DFT-PBEsol predicts that the Rb2KScH6 (110) surface [#225] (6.5 Å film) has an electron affinity (EA) of 1.54 eV. DFT-PBEsol gives the NaLiAl2Se4 (100) surface [#20] (9.1 Å film) an electron affinity (EA) of 3.69 eV. DFT-PBEsol predicts that a nanosheet of GeSe has an electron affinity (EA) of 3.43 eV. HSE06@PBE predicts that the HfGeTe4 (110) surface [#36] (11.5 Å film) has an electron affinity (EA) of 4.10 eV. DFT-PBEsol gives the HfSnO4 (100) surface [#65] (10.2 Å film) an electron affinity (EA) of 6.16 eV. DFT-PBEsol gives the (110) surface of HfZrO4 [I41/a] (7.1 Å film) an electron affinity (EA) of 2.28 eV. DFT (LDA) gives the Zn2SeTe (11-20) surface [#156] (8.4 Å film) an electron affinity (EA) of 3.89 eV. DFT (LDA) gives a sheet of Bi2Sb2S3Te3 [Cm] (2 layers) (remark: doubtful) an electron affinity (EA) of 5.55 eV. PBE+D3 predicts that a nanosheet of Al6Te2SSe3 (remark: doubtful) has an electron affinity (EA) of 3.34 eV. PBE+D3(BJ) predicts that a nanosheet of GaS [#160] (2 layers) has an electron affinity (EA) of 3.84 eV. rev-vdW-DF2 predicts that a nanosheet of AlB5N6 [#8] (2 layers) (remark: doubtful) has an electron affinity (EA) of 3.10 eV. DFT-PBEsol gives the (010) surface of InGaS2Te [Imm2] (15.0 Å film) an electron affinity (EA) of 3.45 eV. DFT-PBE gives a nanosheet of Sb4Se5S an electron affinity (EA) of 4.37 eV. PBE+D3(BJ) gives a sheet of SnGeS2Se2 [Cm] (2 layers) an electron affinity (EA) of 5.56 eV. revPBE predicts that the (100) surface of YAlO3 [Pnma] (10.7 Å film) has an electron affinity (EA) of 2.49 eV. HSE06@PBE predicts that the SnSiO4 (010) surface [#65] (12.9 Å film) has an electron affinity (EA) of 5.34 eV. DFT-PBE gives the Ca4Sb2Se (11-20) surface [#187] (12.4 Å film) an electron affinity (EA) of 2.74 eV. DFT-PBE predicts that a (110) slab of ZnO (about 10 Å thick, with Cd for the outermost Zn) has an electron affinity (EA) of 4.91 eV. revTPSS predicts that the (110) surface of BN [F-43m] (3.8 Å film) has an electron affinity (EA) of 5.79 eV. As measured, BN (cubic, F-43m) has an electron affinity of -0.3 eV. B3LYP predicts that the monoclinic Cu2GeS3 (010) surface [#9] (5.7 Å film) has an electron affinity (EA) of 4.78 eV. DFT-PBE predicts that the (100) surface of Ga4AlSb5 [Imm2] (8.8 Å film) has an electron affinity (EA) of 3.97 eV. rev-vdW-DF2 gives a nanosheet of Hf2TiS6 [#12] (1 layer) an electron affinity (EA) of 5.76 eV. DFT (LDA) gives a nanosheet of AsSbSe2Te [#160] (3 layers) (remark: doubtful) an electron affinity (EA) of 5.05 eV. r2SCAN+D3(BJ) gives a nanosheet of Sb2SeTe2 [#160] (2 layers) (remark: doubtful) an electron affinity (EA) of 3.98 eV.